Relaxed structures from a DFT study of Mo(C6H6)(CO)3 adsorbed on Mo(110) precovered with 11.4 H per nm²

They can include metastable forms and reference structures, such as a clean host or a free molecule. Learned potentials proposed many of the starting structures, and made any amorphous part.

A slab (C9H26Mo101O3), relaxed in rev-vdW-DF2 with the first 50 atoms held:
139
Lattice="13.6343 0 0 -4.5448 12.8545 0 0 0 25" pbc="T T F"
Mo 0 0 6
Mo 2.727 0 6
Mo 5.454 0 6
Mo 8.181 0 6
Mo 10.907 0 6
Mo -0.909 2.571 6
Mo 1.818 2.571 6
Mo 4.545 2.571 6
Mo 7.272 2.571 6
Mo 9.998 2.571 6
Mo -1.818 5.142 6
Mo 0.909 5.142 6
Mo 3.636 5.142 6
Mo 6.363 5.142 6
Mo 9.089 5.142 6
Mo -2.727 7.713 6
Mo 0 7.713 6
Mo 2.727 7.713 6
Mo 5.454 7.713 6
Mo 8.181 7.713 6
Mo -3.636 10.284 6
Mo -0.909 10.284 6
Mo 1.818 10.284 6
Mo 4.545 10.284 6
Mo 7.272 10.284 6
Mo 0.909 1.286 8.226
Mo 3.636 1.286 8.226
Mo 6.363 1.286 8.226
Mo 9.089 1.286 8.226
Mo 11.816 1.286 8.226
Mo 0 3.856 8.226
Mo 2.727 3.856 8.226
Mo 5.454 3.856 8.226
Mo 8.181 3.856 8.226
Mo 10.907 3.856 8.226
Mo -0.909 6.427 8.226
Mo 1.818 6.427 8.226
Mo 4.545 6.427 8.226
Mo 7.272 6.427 8.226
Mo 9.999 6.427 8.226
Mo -1.818 8.998 8.226
Mo 0.909 8.998 8.226
Mo 3.636 8.998 8.226
Mo 6.363 8.998 8.226
Mo 9.089 8.998 8.226
Mo -2.727 11.569 8.226
Mo 0 11.569 8.226
Mo 2.727 11.569 8.226
Mo 5.454 11.569 8.226
Mo 8.181 11.569 8.226
Mo 8.192 0.031 10.42
Mo -0.9 2.571 10.442
Mo 10.024 2.597 10.416
Mo 0.912 5.133 10.442
Mo 3.656 5.13 10.439
Mo 6.376 5.143 10.447
Mo -0.016 7.68 10.416
Mo -3.632 10.271 10.447
Mo 1.792 10.263 10.42
Mo -4.527 12.84 10.438
Mo 10.914 0.001 10.452
Mo 4.588 2.549 10.478
Mo 1.837 2.557 10.451
Mo 7.292 2.581 10.453
Mo -1.815 5.14 10.452
Mo 9.098 5.151 10.451
Mo 2.729 7.707 10.452
Mo 5.451 7.719 10.465
Mo 8.178 7.714 10.45
Mo 10.901 7.702 10.451
Mo -0.911 10.261 10.453
Mo 4.549 10.28 10.46
Mo 7.265 10.284 10.465
Mo -1.783 12.821 10.478
Mo 0.924 12.844 10.52
Mo 0.939 1.251 12.618
Mo 9.151 1.297 12.585
Mo 11.909 1.3 12.56
Mo 2.769 3.839 12.618
Mo 5.532 3.829 12.639
Mo 8.242 3.818 12.628
Mo 10.977 3.846 12.636
Mo 1.835 6.335 12.56
Mo -0.876 6.365 12.636
Mo 4.562 6.42 12.648
Mo 7.295 6.406 12.633
Mo 10.033 6.403 12.648
Mo 0.919 8.936 12.585
Mo -1.761 8.953 12.628
Mo 6.372 8.992 12.645
Mo 9.117 8.983 12.633
Mo -2.675 11.504 12.639
Mo 2.82 11.505 12.552
Mo 8.194 11.555 12.648
Mo 3.613 1.301 12.694
Mo 0.045 3.825 12.674
Mo 3.594 8.883 12.709
Mo 5.549 11.647 12.709
Mo 6.426 1.21 12.841
Mo 0.093 11.535 12.839
H 4.229 10.508 13.514
H 2.029 0.217 13.73
H 13.122 0.366 13.708
H 1.335 2.913 13.739
H 9.556 2.944 13.707
H 12.226 2.942 13.749
H 4.108 3.155 13.731
H 0.392 5.489 13.75
H 3.121 5.503 13.708
H 5.857 5.502 13.723
H 8.582 5.519 13.722
H -0.499 8.006 13.708
H 7.661 8.08 13.71
H 10.383 8.066 13.723
H 9.491 10.641 13.723
H 6.781 2.945 13.789
H 11.305 5.504 13.752
H 4.899 8.031 13.796
H -1.424 10.622 13.789
H 6.787 10.7 13.796
C 7.989 0.081 14.07
C 1.678 10.438 14.067
C 4.829 0.443 14.321
O 9.318 0.156 14.374
O 2.052 9.162 14.374
O 3.87 1.117 14.837
Mo 1.833 12.201 15.113
H 3.124 9.878 16.747
H 4.464 11.997 16.776
H 0.628 9.977 16.895
C 2.631 10.84 16.893
C 3.382 12.029 16.91
C 7.269 0.434 17.01
H 7.852 1.354 16.962
C 1.209 10.896 16.972
C 5.859 0.489 17.113
H 5.345 1.45 17.135
C 0.554 12.143 17.099
H -0.535 12.196 17.11

A slab (C9H26Mo101O3), relaxed in rev-vdW-DF2 with the first 50 atoms held:
139
Lattice="13.6343 0 0 -4.5448 12.8545 0 0 0 25" pbc="T T F"
Mo 0 0 6
Mo 2.727 0 6
Mo 5.454 0 6
Mo 8.181 0 6
Mo 10.907 0 6
Mo -0.909 2.571 6
Mo 1.818 2.571 6
Mo 4.545 2.571 6
Mo 7.272 2.571 6
Mo 9.998 2.571 6
Mo -1.818 5.142 6
Mo 0.909 5.142 6
Mo 3.636 5.142 6
Mo 6.363 5.142 6
Mo 9.089 5.142 6
Mo -2.727 7.713 6
Mo 0 7.713 6
Mo 2.727 7.713 6
Mo 5.454 7.713 6
Mo 8.181 7.713 6
Mo -3.636 10.284 6
Mo -0.909 10.284 6
Mo 1.818 10.284 6
Mo 4.545 10.284 6
Mo 7.272 10.284 6
Mo 0.909 1.286 8.226
Mo 3.636 1.286 8.226
Mo 6.363 1.286 8.226
Mo 9.089 1.286 8.226
Mo 11.816 1.286 8.226
Mo 0 3.856 8.226
Mo 2.727 3.856 8.226
Mo 5.454 3.856 8.226
Mo 8.181 3.856 8.226
Mo 10.907 3.856 8.226
Mo -0.909 6.427 8.226
Mo 1.818 6.427 8.226
Mo 4.545 6.427 8.226
Mo 7.272 6.427 8.226
Mo 9.999 6.427 8.226
Mo -1.818 8.998 8.226
Mo 0.909 8.998 8.226
Mo 3.636 8.998 8.226
Mo 6.363 8.998 8.226
Mo 9.089 8.998 8.226
Mo -2.727 11.569 8.226
Mo 0 11.569 8.226
Mo 2.727 11.569 8.226
Mo 5.454 11.569 8.226
Mo 8.181 11.569 8.226
Mo 5.479 0.026 10.416
Mo 8.19 0.001 10.442
Mo -0.889 2.559 10.438
Mo 1.831 2.572 10.447
Mo 10.001 2.562 10.442
Mo 9.073 5.11 10.416
Mo 5.457 7.7 10.447
Mo 10.881 7.692 10.42
Mo -0.898 10.315 10.42
Mo 4.563 10.269 10.438
Mo 2.748 0.01 10.453
Mo 4.553 2.58 10.451
Mo 7.275 2.569 10.452
Mo -1.816 5.136 10.452
Mo 0.906 5.148 10.465
Mo 3.634 5.143 10.45
Mo 6.357 5.131 10.451
Mo 0.004 7.71 10.461
Mo 2.72 7.713 10.465
Mo 8.178 7.69 10.453
Mo -3.621 10.273 10.52
Mo 1.824 10.284 10.452
Mo 7.307 10.25 10.478
Mo -4.502 12.833 10.478
Mo 6.382 12.841 10.451
Mo 3.698 1.247 12.628
Mo 0.987 1.258 12.639
Mo 6.432 1.275 12.636
Mo 11.858 1.269 12.619
Mo 0.018 3.849 12.648
Mo 2.75 3.835 12.633
Mo 5.488 3.832 12.648
Mo 8.213 3.794 12.636
Mo 10.925 3.765 12.56
Mo 1.827 6.421 12.645
Mo 4.572 6.413 12.633
Mo 7.329 6.382 12.628
Mo 10.008 6.366 12.585
Mo -1.726 8.932 12.552
Mo 6.414 8.933 12.639
Mo 3.649 8.984 12.649
Mo 5.484 11.535 12.618
Mo 0.062 11.581 12.585
Mo 2.819 11.584 12.56
Mo 9.134 1.254 12.674
Mo -0.951 6.312 12.709
Mo 1.004 9.076 12.709
Mo 8.158 11.586 12.694
Mo 9.182 8.965 12.841
Mo -2.664 11.493 12.839
H -0.317 7.936 13.514
H 10.424 0.342 13.739
H 5.011 0.373 13.708
H 7.681 0.371 13.75
H 13.197 0.586 13.731
H 1.312 2.931 13.723
H 4.037 2.948 13.723
H 9.482 2.918 13.749
H 12.21 2.932 13.708
H 8.59 5.435 13.707
H 3.117 5.509 13.71
H 5.838 5.496 13.722
H 4.946 8.07 13.723
H 6.575 10.501 13.73
H 4.034 10.65 13.707
H 2.236 0.373 13.789
H 6.76 2.933 13.752
H 0.355 5.46 13.796
H 2.242 8.13 13.796
H 7.665 8.05 13.789
C 10.767 7.867 14.072
C -1.102 10.363 14.066
C 9.371 10.723 14.322
O 11.14 6.589 14.373
O 0.227 10.435 14.373
O 8.417 11.406 14.837
Mo -2.711 9.632 15.113
H -0.1 9.115 16.739
H -1.715 7.198 16.79
C -2.072 8.22 16.918
C -1.165 9.296 16.889
H -0.949 11.465 16.872
H 9.463 7.632 16.988
C 10.164 8.467 17.025
C -1.65 10.634 16.959
C 9.685 9.794 17.119
H 8.614 9.993 17.145
C -3.035 10.882 17.093
H -3.415 11.904 17.099

A slab (C9H26Mo101O3), relaxed in rev-vdW-DF2 with the first 50 atoms held:
139
Lattice="13.6343 0 0 -4.5448 12.8545 0 0 0 25" pbc="T T F"
Mo 0 0 6
Mo 2.727 0 6
Mo 5.454 0 6
Mo 8.181 0 6
Mo 10.907 0 6
Mo -0.909 2.571 6
Mo 1.818 2.571 6
Mo 4.545 2.571 6
Mo 7.272 2.571 6
Mo 9.998 2.571 6
Mo -1.818 5.142 6
Mo 0.909 5.142 6
Mo 3.636 5.142 6
Mo 6.363 5.142 6
Mo 9.089 5.142 6
Mo -2.727 7.713 6
Mo 0 7.713 6
Mo 2.727 7.713 6
Mo 5.454 7.713 6
Mo 8.181 7.713 6
Mo -3.636 10.284 6
Mo -0.909 10.284 6
Mo 1.818 10.284 6
Mo 4.545 10.284 6
Mo 7.272 10.284 6
Mo 0.909 1.286 8.226
Mo 3.636 1.286 8.226
Mo 6.363 1.286 8.226
Mo 9.089 1.286 8.226
Mo 11.816 1.286 8.226
Mo 0 3.856 8.226
Mo 2.727 3.856 8.226
Mo 5.454 3.856 8.226
Mo 8.181 3.856 8.226
Mo 10.907 3.856 8.226
Mo -0.909 6.427 8.226
Mo 1.818 6.427 8.226
Mo 4.545 6.427 8.226
Mo 7.272 6.427 8.226
Mo 9.999 6.427 8.226
Mo -1.818 8.998 8.226
Mo 0.909 8.998 8.226
Mo 3.636 8.998 8.226
Mo 6.363 8.998 8.226
Mo 9.089 8.998 8.226
Mo -2.727 11.569 8.226
Mo 0 11.569 8.226
Mo 2.727 11.569 8.226
Mo 5.454 11.569 8.226
Mo 8.181 11.569 8.226
Mo 8.192 0.031 10.42
Mo -0.9 2.571 10.442
Mo 10.024 2.597 10.416
Mo 0.912 5.133 10.442
Mo 3.656 5.13 10.439
Mo 6.376 5.143 10.447
Mo -0.016 7.68 10.417
Mo -3.632 10.27 10.447
Mo 1.792 10.263 10.42
Mo -4.527 12.84 10.438
Mo 10.914 0 10.452
Mo 4.588 2.549 10.477
Mo 1.837 2.557 10.451
Mo 7.292 2.581 10.453
Mo -1.815 5.139 10.452
Mo 9.098 5.151 10.451
Mo 2.728 7.707 10.452
Mo 5.45 7.719 10.465
Mo 8.178 7.714 10.45
Mo 10.901 7.702 10.451
Mo -0.912 10.261 10.453
Mo 4.55 10.28 10.46
Mo 7.265 10.284 10.465
Mo -1.782 12.821 10.478
Mo 0.924 12.844 10.52
Mo 0.939 1.251 12.619
Mo 9.152 1.298 12.584
Mo 11.909 1.3 12.56
Mo 2.769 3.84 12.618
Mo 5.532 3.829 12.639
Mo 8.243 3.818 12.628
Mo 10.977 3.846 12.636
Mo 1.835 6.336 12.56
Mo -0.876 6.365 12.636
Mo 4.563 6.42 12.648
Mo 7.295 6.406 12.634
Mo 10.033 6.403 12.648
Mo 0.919 8.937 12.585
Mo -1.76 8.954 12.628
Mo 6.373 8.992 12.644
Mo 9.117 8.983 12.633
Mo -2.675 11.505 12.639
Mo 2.818 11.502 12.551
Mo 8.194 11.555 12.648
Mo 3.613 1.302 12.693
Mo 0.045 3.825 12.674
Mo 3.594 8.883 12.709
Mo 5.549 11.647 12.708
Mo 6.425 1.209 12.838
Mo 0.094 11.535 12.843
H 4.228 10.507 13.513
H 2.026 0.216 13.733
H 13.122 0.365 13.708
H 1.335 2.912 13.739
H 9.556 2.944 13.708
H 12.225 2.942 13.75
H 4.109 3.16 13.732
H 0.392 5.489 13.75
H 3.12 5.503 13.708
H 5.857 5.501 13.723
H 8.581 5.519 13.723
H -0.5 8.006 13.708
H 7.662 8.079 13.71
H 10.384 8.066 13.722
H 9.491 10.64 13.722
H 6.781 2.943 13.788
H 11.305 5.503 13.752
H 4.9 8.031 13.795
H -1.425 10.621 13.79
H 6.786 10.7 13.795
C 7.989 0.08 14.064
C 1.679 10.438 14.074
C 4.827 0.44 14.318
O 9.317 0.152 14.372
O 2.052 9.161 14.375
O 3.872 1.123 14.834
Mo 1.835 12.205 15.112
H 4.448 11.685 16.733
H 2.823 9.775 16.798
C 7.451 0.357 16.95
H 8.155 1.184 16.856
C 2.471 10.8 16.921
C 3.384 11.871 16.885
H 0.37 10.223 17.001
C 1.074 11.054 17.031
C 6.067 0.613 17.086
H 5.692 1.637 17.087
C 0.603 12.385 17.119
H -0.468 12.589 17.146
